formula & symmetry & system & functional & result \\
\hline
In$_4$S$_3$Te$_3$ & Cm & - & PET-OMat-S+D3(BJ) (machine-learned potential) & heat of formation -0.4 eV per atom \\
(11$\bar{2}$0)-oriented GaAlP$_2$ surface & R3m & 3.9 Å thick layer & RPBE & conduction band minimum below the vacuum level 3.7 eV \\